First-principles data

## ordered Hf0.75Ti0.25O2 [I-42m]
PBE results
heat of formation: -3.40 eV per atom

## Sr2CuFeF9 [P21]
PBE+U results
heat of formation: -3.19 eV per atom

## Co3Ag3Sn2 [Pmm2]
PET-OMat-S (machine-learned potential) results
heat of formation: 0.23 eV per atom

## MgCdZn2O4 [Pm]
PBEsol results
heat of formation: -1.66 eV per atom